Calculated properties

We ran mBEEF on NaBaAgSnSe₄ (#82) and found that its harmonic average of the effective mass of holes over crystal directions is 0.959 mₑ. When Au6CuIn2 (P42/mnm) is calculated with PET-OMat-S (machine-learned potential) (remark: without LO-TO splitting), the highest Γ-point phonon frequency is 143 cm-1. We ran PBEsol on a Zr substitutional on Sr (Zr_{Sr}) in SrAg₅ (#216) (1 in 4) and found that its substitutional energy is 1.1 eV. When YAu₂ (001) (#139) (13.4 Å film) is calculated with r2SCAN+SOC (remark: doubtful: it includes the strain energy of another functional's geometry), the γ_surf is 1.4 J m-2. We ran r²SCAN on a Sb substitutional on S (Sb_{S}) (site 1 of 2) in a sheet of ZrS₂Br₂ (8.33% Sb) (remark: doubtful) and found that its electron affinity is 5.0 eV. When FeCoPt₂ (100) (#139) (5.7 Å film) is calculated with PBEsol, the average DOS within approximately ±0.2 eV of the Fermi level is 1.218 states/eV per atom, the spin polarization ratio near the Fermi energy is -59.52 % and the maximum atom-resolved spin moment is 3.249 Bohr magnetons. We ran B1WC on Zn₄AsP₇ (#1) and found that its strong-absorption onset (α = 10 μm⁻¹) is 3.001 eV, its spectral reflectance at 589 nm is 27.62 %, its optical constant n at 589 nm is 3.215, its k at 589 nm is 0.000, its optical constant n at 193 nm is 2.529 and its k at 193 nm is 2.639. When Nb₈Pt (110) (#139) (13.7 Å film) is calculated with PBEsol, the average DOS within approximately ±0.2 eV of the Fermi level is 1.056 states/eV per atom. When CdZn₅O₆ (#12) is calculated with HSE06, the calculated widest band gap in the vicinity of the Fermi level is 2.180 eV and the calculated energy separation between the highest filled and lowest empty states is 2.180 eV. We ran OFR2 on a neutral Ag antisite on the Au site (Ag_{Au}) (site 4 of 4) in PdAu₇Ag₄ (#2) (24-atom cell, from the pure elements) (remark: doubtful: it includes the strain energy of another functional's geometry) and found that its E_form is 0.0 eV. We ran r²SCAN on CaZnGa₃ (#107) and found that its mean atomic volume is 19 Å³/atom. We ran HSE06 on ZnCd₅S₂SeTe₃ (#8) and found that its ρ_calc is 5.372 g cm⁻³, its average nearest-neighbor distance ⟨dNN⟩ is 2.602 Å, its unit-cell parameter a is 14.56 Å, its length of lattice vector b is 4.388 Å, its c-axis length is 12.36 Å and its angle between the a and c axes of the conventional cell is 115.4 degrees.